Formula; Space group; System; Method; Remark; Result
HfZrTi₂Si₄; No. 6; -; DFT (PBEsol); -; formation energy -0.89 eV per atom
Zr5Nb2N7; C2/m; -; DFT (PBE); -; volume 11.8 Å³ per atom
YScN₂; No. 156; -; HSE06 hybrid DFT; -; theoretical smallest direct gap 1.699 eV
PbSiBi₂; No. 160; -; HSE06 hybrid DFT; -; theoretical band gap 0.00 eV
La3Au4; R-3; -; DFT (PBEsol); -; theoretical band gap 0.00 eV
Bi2Te3; R-3m; -; PET-OMAD-S+D3(BJ) (machine-learned potential); -; lowest optical phonon at the zone centre (negative if imaginary) 45.60 cm⁻¹
AgTa2S4; -; sheet; DFT (PBEsol); -; density of states within about 0.2 eV of the Fermi level 0.335 states/eV per atom
WTiO₄; No. 119; at 10 GPa; DFT (PBEsol); -; volume 10.3 Å³ per atom
SnSi4C; P3m1; +1.6% biaxial strain in the (0001) plane, other dimensions held; DFT-LDA; -; density of states within about 0.2 eV of the Fermi level 0.154 states/eV per atom
Dy₂Fe₃B₆; No. 65; -; DFT (PBE); -; volume 10.7 Å³ per atom
Ca2MgH4P2O10; P-1; -; HSE06@PBE; -; theoretical band gap 7.50 eV
In₂SeS; -; two-dimensional crystal; r2SCAN meta-GGA; -; lowest optical phonon at the zone centre (negative if imaginary) 41.69 cm⁻¹
PbSiO3; R3m; on the lattice of PbGeO3; DFT (PBE); -; theoretical band gap 0.84 eV
WS₃; No. 113; -; LAK; -; theoretical band gap 0.98 eV
In4Al2P3Sb3; P3m1; -; PBE+D3; -; volume 28.8 Å³ per atom
Li₆NCl₃; No. 87; -; PET-OMat-S (machine-learned potential); -; volume 15.8 Å³ per atom
MgMnCo₂Ag₂; No. 11; -0.75% uniaxial strain parallel to [001]; SevenNet-l3i5 (machine-learned potential); -; volume 14.5 Å³ per atom
GeSiO₄; No. 9; -; DFT (PBE); doubtful; "lattice constant b 10.45 Å; mean distance to the nearest neighbour 1.671 Å"
EuGa4; I4/mmm; -; DFT (PBE); -; largest spin moment on one atom 6.564 μB
InSbSe₂Te; No. 160; under biaxial strain of -2% in the (0001) plane; MACE-MPA-0+D3(BJ) (machine-learned potential); -; volume 27.1 Å³ per atom
AlAs; Cmcm; -; DFT (PBEsol); -; "density of states within about 0.4 eV of the Fermi level 0.355 states/eV per atom; energy relative to the zinc blende structure 201.3 meV/atom"
In₂GaAlN₄; No. 156; P3m1 configuration, 30% heteroatomic pairs; GFN1-xTB (tight binding); -; volume 14.9 Å³ per atom
MgCd₂HgSe₄; No. 38; -; PET-MAD-S 1.6 (machine-learned potential); -; bulk modulus 47 GPa
GaAl₃PSbAs₂; No. 38; under biaxial strain of +2.4% in the (001) plane; DFT (PBE); -; "lattice constant a 4.197 Å; lattice constant b 8.409 Å; lattice constant c 11.31 Å; density 3.770 g/cm³; mean distance to the nearest neighbour 2.485 Å; shortest distance from Al to its first shell of neighbours 2.438 Å"